First-principles data

According to vdW-DF-cx, iridium substituting for tantalum (site 1 of 2) in beta-bismuth tantalate (1 in 4) has a M_tot per cell of 1.995 Bohr magnetons and a highest spin magnetic moment among all atomic sites of 0.927 Bohr magnetons.

According to SCAN+rVV10, Al substituting for Fe in Ba3CaFe2O9 in P-3m1 (1 in 4) (remark: doubtful: the moment doesn't fit the electron count, so bands are partly filled on this k-mesh) has a M_tot per cell of 1.972 Bohr magnetons and a highest spin magnetic moment among all atomic sites of 2.374 Bohr magnetons.

According to r2SCAN+rVV10, chromium substituting for tellurium (3-fold site) in rhombohedral arsenic telluride (1 in 21) (remark: doubtful: the moment doesn't fit the electron count, so bands are partly filled on this k-mesh) has a M_tot per cell of 3.381 Bohr magnetons and a highest spin magnetic moment among all atomic sites of 3.426 Bohr magnetons.

According to r2SCAN+D3(BJ), rhodium substituting for molybdenum in 3R-molybdenum disulfide (7.69% Rh) has a M_tot per cell of 3 Bohr magnetons and a highest spin magnetic moment among all atomic sites of 0.601 Bohr magnetons.

At the r2SCAN+D3(BJ)-ATM level, the neutral iodine vacancy (site 2 of 2) in silver iodide in P6_3mc (32-atom cell) (remark: doubtful: the moment doesn't fit the electron count, so bands are partly filled on this k-mesh) shows a M_tot per cell of 0.778 Bohr magnetons and a highest spin magnetic moment among all atomic sites of 0.083 Bohr magnetons.

According to r2SCAN+rVV10, neutral antisite lanthanum on the ruthenium sublattice in LiLa2RuO6 in P2_1/c (40-atom cell) (remark: not the ground state) has a M_tot per cell of 7 Bohr magnetons and a highest spin magnetic moment among all atomic sites of 1.586 Bohr magnetons.

At the BLYP level, aluminum substituting for germanium in double perovskite MgLa2GeO6 (1 in 4) shows a M_tot per cell of 0.946 Bohr magnetons and a highest spin magnetic moment among all atomic sites of 0.062 Bohr magnetons.

At the DD-r2SCANH level, the neutral aluminum vacancy in strontium aluminum niobate in I4/m (40-atom cell) (remark: doubtful) shows a M_tot per cell of 1 Bohr magnetons.

At the DFT-r2SCAN level, neutral interstitial ruthenium in K2RuF2Cl4 in C2/m (36-atom cell) shows a M_tot per cell of 10 Bohr magnetons and a highest spin magnetic moment among all atomic sites of 1.809 Bohr magnetons.

According to DFT-r2SCAN, boron substituting for carbon in KCN6O2 in P-1 (1 in 4) has a M_tot per cell of 1 Bohr magnetons and a highest spin magnetic moment among all atomic sites of 0.147 Bohr magnetons.

At the DFT-r2SCAN level, neutral antisite indium on the lead sublattice (site 2 of 2) in LiInPb2O6 in R3 (30-atom cell) shows a M_tot per cell of 1 Bohr magnetons and a highest spin magnetic moment among all atomic sites of 0.124 Bohr magnetons.

At the mBJ level, silicon substituting for arsenic (site 4 of 4) in Al2PAs in P1 (1 in 8) (remark: doubtful: the moment doesn't fit the electron count, so bands are partly filled on this k-mesh) shows a M_tot per cell of 0.585 Bohr magnetons and a highest spin magnetic moment among all atomic sites of 0.108 Bohr magnetons.

At the OFR2 level, silver substituting for indium in gadolinium indate in P6_3cm (1 in 6) shows a M_tot per cell of 42.01 Bohr magnetons and a highest spin magnetic moment among all atomic sites of 6.645 Bohr magnetons.

According to DFT (LDA), the neutral arsenic vacancy (site 1 of 2) in Ga2PAs in Pmc2_1 (32-atom cell) (remark: doubtful) has a M_tot per cell of 0.279 Bohr magnetons and a highest spin magnetic moment among all atomic sites of 0.026 Bohr magnetons.

According to rVV10, the neutral nitrogen vacancy in ThNAt in P4/nmm (24-atom cell) has a M_tot per cell of 1 Bohr magnetons and a highest spin magnetic moment among all atomic sites of 0.070 Bohr magnetons.

At the r2SCAN+D3(BJ) level, neutral antisite beryllium on the silicon sublattice in melilite-type Be2Y2SiO7 (48-atom cell) shows a M_tot per cell of 2 Bohr magnetons and a highest spin magnetic moment among all atomic sites of 0.274 Bohr magnetons.

At the DFT (LDA) level, a neutral H interstitial in Ga6AlBAs8 in Pm (32-atom cell) (remark: doubtful) shows a M_tot per cell of 0.124 Bohr magnetons and a highest spin magnetic moment among all atomic sites of 0.033 Bohr magnetons.

At the DFT-r2SCAN level, Re substituting for V in tetragonal scheelite BiVO4 in I41/a (1 in 4) shows a M_tot per cell of 2 Bohr magnetons and a highest spin magnetic moment among all atomic sites of 1.133 Bohr magnetons.

At the DFT-PBEsol level, the neutral nitrogen vacancy (site 6 of 8) in InAl3N4 in Pm (32-atom cell) (remark: doubtful: the moment doesn't fit the electron count, so bands are partly filled on this k-mesh) shows a M_tot per cell of 0.657 Bohr magnetons and a highest spin magnetic moment among all atomic sites of 0.032 Bohr magnetons.

At the PBEsol+SOC level, lead substituting for aluminum in zincblende aluminum arsenide in F-43m (1 in 27) (remark: doubtful) shows a M_tot per cell of 0.237 Bohr magnetons and a highest spin magnetic moment among all atomic sites of 0.028 Bohr magnetons.

According to TM, Re substituting for Bi in Bi2O2Se in I4/mmm (1 in 18) has a M_tot per cell of 1.926 Bohr magnetons and a highest spin magnetic moment among all atomic sites of 1.461 Bohr magnetons.

At the DFT (LDA) level, the neutral arsenic vacancy (site 2 of 5) in In2Ga4PAs5 in Cm (36-atom cell) (remark: doubtful) shows a M_tot per cell of 0.000 Bohr magnetons and a highest spin magnetic moment among all atomic sites of 0.000 Bohr magnetons.

According to DFT (LDA), Fe substituting for Os in OsBr4 in Cmmm (1 in 6) has a M_tot per cell of 1.996 Bohr magnetons and a highest spin magnetic moment among all atomic sites of 3.137 Bohr magnetons.

According to DFT-PBEsol, the neutral oxygen vacancy (site 5 of 5) in Ca2NiTe4O10Cl2 in P-1 (38-atom cell) has a M_tot per cell of 4 Bohr magnetons and a highest spin magnetic moment among all atomic sites of 1.481 Bohr magnetons.